First-principles data

Calculations on LiRuF6 in R-3 with DD-PBE0 yield a magnetization M of 0.38 μ_B/atom.

Calculations on PtCsO6I in No. 149 with GGA-PBEsol (remark: without LO-TO splitting) yield a maximum zone-center phonon frequency (no LO-TO splitting) of 640 cm-1.

With GGA-PBEsol, we obtain for AlCuTi in No. 129 (on the lattice of VCuAl) a D(E) averaged from about 0.2 eV below to about 0.2 eV above E_F of 0.837 states/eV per atom, a Drude plasma energy ħω_p averaged over directions of 4.014 eV, an in-plane Drude plasma frequency of 4.417 eV, an unscreened plasma frequency along c of 3.050 eV, a ρ × λ (directional average) of 11.64 10⁻¹⁶ Ω m² and an ab-plane ρ × λ of 9.935 10⁻¹⁶ Ω m².

Calculations on Sn3Si4 in No. 166 with r²SCAN yield a formation energy from the elements of 0.15 eV/atom.

With r²SCAN+D3(BJ), we obtain for V4Te7Se in No. 156 a theoretical density of 6.543 g/cm^3, an average nearest-neighbour interatomic distance of 2.608 Å, a unit-cell edge length a of 7.367 Å, a lattice constant c of 6.350 Å, a mean bond length at the Te site for 3-fold coordination of 2.715 Å and a mean bond length at the Se site for 3-fold coordination of 2.462 Å.

In the lab, AlV3 (Pm-3n) shows a band gap of 0 eV (A15, a metal, no gap). Calculations on A15 AlV3 with HSE12s yield a theoretical VBM–CBM gap of 0.00 eV.

With PET-OMat-S+D3(BJ) (machine-learned potential), we obtain for YTeI in No. 129 a wavenumber of the lowest-lying optical phonon at the Brillouin zone centre (negative if imaginary) of 37.42 cm-1.

Calculations on GdSiO in No. 12 with r²SCAN yield a formation energy from the elements of -2.29 eV/atom.